Calculated properties

a C vacancy near the interface of SiO2 on 4H-SiC(1-100), 3.7 Å into the 4H-SiC from interface 1, at a site bonded to 4 Si / TASK (remark: one site in one model; shallow levels aren't counted) / thermodynamically stable charge state with EF at the 4H-SiC valence band maximum 2 e / stable charge state at the CBM of 4H-SiC -2 e